Simulation summary

- Bi3Sr6O2 (#139): r²SCAN+rVV10 density 5.83 g/cm³, energy relative to competing phases 71 meV/atom, E_coh per atom 4.05 eV atom⁻¹, density of states at the Fermi energy 0.47 per eV per atom
- ordered Mg0.0625Zn0.9375O (#8): B3LYP density 5.34 g/cm³, energy relative to competing phases 1 meV/atom